First-principles data

When the reaction Mo(CO)6 → Mo(CO)5* + CO on m-HfO2(-111) with surface chlorine in both bridging (6.9 nm⁻²) and terminal (2.3 nm⁻²) positions (simulation cell cross-section 1.31 nm²) is calculated with r2SCAN+rVV10 (remark: this method missed its lab check on barriers; includes the strain of a crowded layer), the surface reaction barrier starting from the adsorbed state is 1.48 eV and the apparent barrier (transition state vs. separated reactants) is 1.00 eV.